Calculated properties

CoGe (#221) was studied in PBEsol, where its cell volume per atom equals 12.0 Å^3/atom.
Within PET-OMat-S (machine-learned potential), ZrSi₂O₆ (#21) (uniaxially strained by -1% along [010]) is found to have a cell volume per atom of 17.4 Å^3/atom.
Within PET-OMAD-S (machine-learned potential), WRu₃O₈ (#148) ((0001) plane strained biaxially by +1.6%) is found to have a cell volume per atom of 9.7 Å^3/atom.
Hf3Al3C5 (P63/mmc) (-1% biaxial strain in the (0001) plane) was studied in PBEsol, where its cell volume per atom equals 11.6 Å^3/atom.